Simulation summary

| Formula | Symmetry | Functional | Magnetic moment [μB/atom] |
|---|---|---|---|
| KAgMgTe₂ | I-4m2 | r2SCAN+rVV10 | 0.0 |